DFT results

formula & space group & case & functional & remark & result \\
\hline
α-cristobalite SiO2(101) with 4.9 single silanols per nm² & - & O atom (in C4H10AlO4; bonded to O and C; accepting an H bond from O) of the adsorbed product of the step O-AlMe(OiPr)* + O3 → O-Al(OiPr)(CH2-OOOH)* (earlier: AlMe2(OiPr) monomer binds at O-H and loses Me as CH4), coverage 0.61 per nm² & PBEsol ΔSCF on r²SCAN+rVV10 geometries & its lab check passed, but had no case like this; the product may have lower forms & O 1s XPS binding energy referred to the vacuum level of the surface before adsorption and calibrated to a single measured peak 540.11 eV; O 1s CLS relative to the substrate component 2.17 eV \\
(2×1)-reconstructed Si(100) carrying one F on every dimer atom & - & etch step (*Si)2(*SiF)Si• + Cl2(g) → (*Si)2(*SiF)SiCl + Cl(g) (the dangling bond taking Cl from Cl2), 1.18 nm² cell & rev-vdW-DF2//r²SCAN+rVV10 & not checked against measurements; other bonds change too; the path was followed in a higher electronic state & desorption energy of the gaseous reaction product 1.84 eV \\
BN & F-43m & Zn on B's site at the intrinsic stacking fault on (111), charge -1 & HSE06 on r²SCAN geometries & not checked against measurements & dopant segregation energy at the site closest to the fault plane, taken from the side of the polar fault with the lower dopant energy, negative values meaning segregation is favored -0.284 eV \\
freestanding HfO$_{2}$ membrane with (-111) faces and 5 cation layers, derived from the monoclinic P21/c polymorph & - & with 2 × (O replaced by 2 F) on each face per 44 Å² cell & r²SCAN+rVV10 & not checked against measurements & cation Bader charge averaged over cation layer 1 on both sides (layer 1 = outermost) 2.70 e; cation Bader charge averaged over cation layer 2 on both sides (layer 1 = outermost) 2.65 e; cation Bader charge averaged over cation layer 3 on both sides (layer 1 = outermost) 2.66 e \\
Cu & Fm-3m & cleavage through a sheet of interstitial F in the (111) plane, 4.52 F per nm² or 1 per 4 primitive cells of the plane, neutral cell, cut between atomic planes 2.06 Å apart & RPBE on rescaled r²SCAN geometries & not checked against measurements & relaxed ΔW$_{sep}$ per F atom (bulk-to-surface E$_{seg}$, negative if embrittling) -2.92 eV; relative change in relaxed work of separation with respect to the pure crystal -90.0 %; ideal work of separation to form two relaxed surfaces 0.222 J/m² \\
cubic NiSi$_{2}$ & Fm-3m & vacancy on the Si sublattice & PBEsol + defect scattering theory & not checked against measurements; the real crystal may never be dilute in its defects & specific residual resistivity (dilute limit) 12.3 μΩ cm per at.% \\
single gas-phase pair of neutral Li and Hg atoms & - & lowest electronic state found, relative to the separate atoms & scalar-relativistic PBE0 & not checked against measurements & two-body interaction energy at 0.125 Å separation 9862.0 eV; two-body interaction energy at 0.15 Å separation 6998.8 eV; two-body interaction energy at 0.2 Å separation 3879.4 eV; two-body interaction energy at 0.25 Å separation 2389.7 eV; two-body interaction energy at 0.3 Å separation 1580.2 eV; two-body interaction energy at 0.35 Å separation 1086.3 eV \\
bare Si0.5Ge0.5(100), with buckled dimers (p(2×2)) & - & surface Si atom (bonded to Si and 2 Ge, and to C of the adsorbate; 0.5 Å below the adsorbate-free surface's top heavy atom) beside reacted AlMe3 (split into C2H6Al (on Ge and Si) and CH3 (on Si)), coverage 0.82 per nm² & HSE06 ΔSCF on r²SCAN+rVV10 geometries & its lab check passed, but had no case like this; one random arrangement of the alloy; other products may be lower & Si 2p3/2 XPS binding energy referred to the vacuum level of the surface before adsorption and calibrated to a single measured peak 104.77 eV; Si 2p3/2 CLS relative to the substrate component 0.55 eV \\
thermal ALD of TiSi2 on Si-terminated C54-TiSi2(111) from Ti(N(CH3)2)2Cl2, then Si2H6 & - & doses: 10 Pa for 2 s then 100 Pa for 10 s, with 5 s purges & a mean-field microkinetic model on r²SCAN+rVV10//rev-vdW-DF2 (worse than guessing on published processes) & this model missed its lab check; growth from the precursor alone may be false; the model has no sink for the precursor's carbon, so any that stays limits growth; some by-products' volatility is assumed; saturation is unsure, as dense layers rebuild the surface; no growth of TiSi2, with solid SiC favoured; that may be false, as this functional puts deposition too far uphill & net Si atom uptake per ALD cycle at 100 °C 0.00 atoms/nm²; net Ti atom uptake per ALD cycle at 100 °C 0.00 atoms/nm²; net Si atom uptake per ALD cycle at 200 °C 0.00 atoms/nm²; net Ti atom uptake per ALD cycle at 200 °C 0.00 atoms/nm² \\
oxygen-deficient m-Hf$_{0.75}$Zr$_{0.25}$O$_{2}$, S.G. P21/c, 1.56% of the oxygen sublattice vacant without charge compensation & - & stress-free, one quasi-random Hf24Zr8O63 cell & r²SCAN+rVV10 & not checked against measurements & smallest of the three pseudocubic lattice parameters 5.097 angstrom; middle pseudocubic lattice parameter 5.199 angstrom; longest edge of the pseudocubic cell 5.255 angstrom \\
isolated Cu atom on Mo(110) with a (2×1) O superstructure (1/2 ML, triply coordinated hollow sites) & - & - & transition-state theory on rev-vdW-DF2 with r²SCAN+rVV10's prefactor & the same calculation in r2SCAN+rVV10 missed its lab check on barriers & surface-diffusion hop rate per path, second-lowest-barrier direction, 25 °C 1.8e-10 s⁻¹; surface-diffusion hop rate per path, second-lowest-barrier direction, 100 °C 4.5e-06 s⁻¹; surface-diffusion hop rate per path, second-lowest-barrier direction, 250 °C 0.45 s⁻¹; surface-diffusion hop rate per path, second-lowest-barrier direction, 400 °C 270 s⁻¹ \\
3C-SiC (F-43m) with In on 3.7% of the C sites (1.8×10²¹ cm⁻³) & - & periodic array of neutral dopants, at the undoped r2SCAN lattice, no spin-orbit coupling & r²SCAN & not checked against measurements & calculated mean energy of the minority-spin In p level in the gap (above the valence band edge) 1.73 eV; calculated bottom of the minority-spin In p level in the gap (above the valence band edge) 0.88 eV; calculated top of the minority-spin In p level in the gap (above the valence band edge) 2.35 eV; filling of the minority-spin In p level in the gap 79 %; share on In of the minority-spin In p level in the gap 31 % \\
amorphous Si$_{3}$N$_{4}$ surface with 4.3 NH$_{2}$ and 4.3 NH groups per nm² & - & C atom (in CO; bonded to O, and to N and Si of the surface) of reacted CO (inserted into a surface Si-N bond), coverage 0.86 per nm² & r²SCAN on r²SCAN+rVV10 geometries & one small patch, and a learned potential made the glass; the surface is metastable, as it has a lower form; other products may be lower; less sure, as electrons probably drifted into a level that the hole pulls down & final-state Bader charge of C, including the core-hole charge 0.00 e; Bader electron gain ΔN of the adsorbate in response to core ionization (overestimates the transferred charge) 1.06 \\
amorphous TiO$_{2}$ with 4.1 OH/nm² & - & reaction O-[C5H13O2Si]* + MoCl5 → O-MoCl4* + [C5H13O2Si]Cl at a full inhibitor layer of trimethoxy(propyl)silane (bound by Si(nPr)(OMe)3 + H* → SiC5H13O2* + CH4O; 2.0 per nm²), 1.46 nm² cell & optB88-vdW//r²SCAN+rVV10 & not checked against measurements; an unconfirmed saddle; one patch of a glass that a learned potential made & transition-state energy referenced to the reactants at infinite separation 0.55 eV; energy barrier with respect to the adsorbed state 1.52 eV \\
5-layer stack of GaSe in AbbA CaaC AbbA CaaC AbbA stacking & - & sites lettered from the bottom, anions in capitals & optB86b-vdW & not checked against measurements & distance between neighboring atomic planes at the interface of layers 1 and 2 from the bottom 3.219 angstrom; distance between neighboring atomic planes at the interface of layers 2 and 3 from the bottom 3.214 angstrom; distance between neighboring atomic planes at the interface of layers 3 and 4 from the bottom 3.214 angstrom; distance between neighboring atomic planes at the interface of layers 4 and 5 from the bottom 3.219 angstrom \\
Ru(CH$_{3}$)Cl(CO)$_{3}$* dissociation into RuCl(CO)$_{3}$* and CH$_{3}$* on Ru(0001) & - & - & RPBE//rev-vdW-DF2 & no saddle, as the path falls straight to the products & peak energy of the proposed reaction pathway with respect to the adsorbed reactant 0.26 eV \\
gas-phase reaction GeCl3(NH2) → GeCl2(NH2) + Cl & - & - & PBE0-D3(BJ) & - & R(Ge-Cl_LG) in the reactant, LG = leaving group 2.138 angstrom; sum of Wiberg-Mayer bond orders to the leaving ligand 0.84; reciprocal of the compliance constant of the bond that breaks 249 N/m; q$_{Bader}$(leaving ligand) in the reactant -0.54 e; D$_{e}$ to unrelaxed fragments 381 kJ mol⁻¹ \\
amorphous In-Ga-Zn oxide (In:Ga:Zn = 3:1:1) & - & O atom (bonded to 3 In at 2.08 to 2.28 Å), defect-free, quenched sample 2 & r²SCAN & such values missed their lab check; a learned potential made the glass & oxygen-17 quadrupolar coupling C_Q 4.24 MHz; electric field gradient asymmetry parameter 0.03 \\
atomic O adsorbed on Ge(111), with one Cl on each top Ge atom & - & coverage 0.80 per nm² & r²SCAN+rVV10 & a bond of the surface opens & slab deformation energy 1.44 eV; interaction energy of the deformed adsorbate and surface -5.80 eV; nonlocal correlation contribution to the adsorption energy (dispersion) -0.10 eV; adsorption-induced change in zero-point energy 0.08 eV; top harmonic vibrational wavenumber of the adsorbate 861 cm⁻¹ \\
V on Ir(100) in pseudomorphic registry & - & - & PBEsol & the same calculation in r2SCAN+rVV10 missed its lab check on wetting; the program warned about an electronic state & cohesive energy per atom of the first monolayer on the substrate, including film–substrate bonding, vs. free atoms (positive = bound) 6.41 eV \\
InGaZnO$_{4}$ (amorphous) & - & O atom (bonded to 3 In and 1 Zn; 3.90 Å from the defect) at an O vacancy holding two H (charge 0; as two H on metals; the missing O was bonded to 1 Ga and 2 Zn; nearest metals Zn at 1.5 Å, Zn at 2.7 Å, Zn at 2.8 Å, Zn at 3.5 Å and Ga at 3.5 Å) & HSE06 on r²SCAN geometries & such values missed their lab check; a learned potential made the glass; the structure isn't a minimum in HSE06; includes a lasting rearrangement of the glass & oxygen-17 quadrupolar coupling C_Q 2.27 MHz \\
H$_{2}$ on Ni(111) & - & - & optB88-vdW//rev-vdW-DF2 & the same calculation in rev-vdW-DF2 missed its lab check on binding energies & ΔG of adsorption at 200 °C and a pressure of 10 Pa, harmonic adsorbate model 0.72 eV; ΔG of adsorption at 300 °C and a pressure of 10 Pa, harmonic adsorbate model 0.91 eV; ΔG of adsorption at 400 °C and a pressure of 10 Pa, harmonic adsorbate model 1.09 eV \\
interstitial hydrogen near the interface between amorphous Al$_{2}$O$_{3}$ and the underlying amorphous InGa$_{3}$Zn$_{2}$O$_{8}$ & - & 5.7 Å into the amorphous Al2O3 from interface 2, bonded to 1 O at charge +1, bonded to 2 Al at charge -1 & r²SCAN & one site in one model; a metastable level in HSE06; its depth differs with its charge; the same calculation in HSE06 missed its lab check & (0/-1) charge transition level above the VBM of amorphous InGa$_{3}$Zn$_{2}$O$_{8}$ 1.34 eV \\
gas-phase dissociative electron attachment e⁻ + SiMe3(SMe) → SiMe3 + SMe⁻ & - & - & PBE0-D3(BJ)//ωB97X-D3(BJ) & not checked against measurements & thermochemical threshold at 0 K 2.04 eV \\